crystal, space group, theory, field gradient Vzz (Rb) [×10²¹ V/m²], field gradient's asymmetry (Rb), quadrupole coupling size (Rb) [MHz], highest NQR line (Rb) [MHz], field gradient Vzz (Na) [×10²¹ V/m²], field gradient's asymmetry (Na)
Rb2NaZnBi2, #72, r2SCAN+rVV10, -1.91, 0.32, 6.17, 3.14, 0.88, 0.02